## Y2TaNb3Ge4 (C222)
r2SCAN meta-GGA results
crystal density: 7.913 g/cm3
mean nearest-neighbour distance: 2.678 angstrom
lattice parameter a: 5.701 angstrom
lattice parameter b: 11.99 angstrom
c-axis lattice parameter: 5.700 angstrom
average distance from Ta to its 8 nearest neighbors: 2.763 angstrom

## Hf2ZrS4Te2 (C2/m), sheet, 2 layers
r²SCAN+SOC results
E_vac − E_VBM: 5.15 eV

## Nb2Ti3C5 (R-3m), neutral N interstitial, 40-atom cell
SG4 results
mean density of states in a window of roughly ±0.4 eV centred on EF: 0.291 states/eV per atom

## Y5Ag (P4/mmm)
r2SCAN meta-GGA results
lattice parameter a: 3.575 angstrom
c-axis lattice parameter: 14.23 angstrom
crystal density: 5.044 g/cm3
mean nearest-neighbour distance: 3.356 angstrom
average distance from Ag to its 8 nearest neighbors: 3.137 angstrom